With transition-state theory on HSE06-D3(BJ)//r²SCAN+rVV10, we obtain for the reaction [C6H4N3]* + HfCp(NMe2)3 → NMe2* + [C6H4N3]Hf(C5H5)(NMe2)2 (HfCp(NMe2)3 = (cyclopentadienyl)tris(dimethylamido)hafnium) at a full inhibitor layer of benzotriazole (bound by benzotriazole + NH2* → C6H4N3* + NH3; 3.4 per nm²), less one molecule per cell, on amorphous Si3N4 surface with 4.3 NH2 nm⁻² and 4.3 NH nm⁻² (supercell area 1.16 nm², p_gas = 10 Pa) (remark: not checked against measurements; its edge-sharing tetrahedra may be unusually reactive; one patch of a glass that a learned potential made; the slab has a lower form; with estimated vibrations) a common logarithm of the net per-site reaction rate in s⁻¹ at 150 °C, competition from other reactions ignored of -25.3, a common logarithm of the net per-site reaction rate in s⁻¹ at 250 °C, competition from other reactions ignored of -21.7 and a common logarithm of the net per-site reaction rate in s⁻¹ at 350 °C, competition from other reactions ignored of -19.2. Calculations on Er/Ta co-substituted rutile TiO2 (1 Er and 1 Ta per 8 f.u., each replacing one Ti) (lowest-energy configuration found, relaxed at zero stress, space group Cm, ideal rutile axes a ≤ b, single domain, clamped, 0 K) with DFT-LDA (remark: the same calculation in r2SCAN+rVV10 missed its lab check; the cell is polar, so this may be a frozen ferroelectric's response; undoped rutile TiO2 comes out much too soft) yield an average total (electronic + ionic) dielectric constant of 118, an a-axis static dielectric constant of 127, a zero-frequency dielectric constant for E ∥ b of 127 and a c-axis static κ of 102.